beta-zinc molybdenum oxide was studied in r2SCAN+U, where its modulus of rigidity (G) equals 40 GPa and its modulus of elasticity in tension equals 110 GPa.
Within HSE06 hybrid DFT, HoSbTe3 (R-3m) (remark: 4f levels left out) is found to have a calculated energy gap of 1.11 eV.